Simulation summary

r²SCAN+rVV10 gives a surface W atom (bonded to O and 10 W, and to O and Mo of the adsorbate; 1.2 Å below the adsorbate-free surface's top heavy atom) beside reacted MoO2Cl2 (split into ClMoO2 (on W) and Cl (on W)) on W(110) with half a monolayer of O adsorbed at three-fold hollows in a (2×1) pattern (adsorbed at a surface density of 0.88 × 10¹⁴ per cm²) (remark: other products may be lower) a bond length W-O of 2.14 Å, a shortest bond length W-W of 2.63 Å, a longest bond length W-W of 3.14 Å, a bond length W-O (to the adsorbate) of 2.07 Å and a bond length W-Mo (to the adsorbate) of 2.55 Å.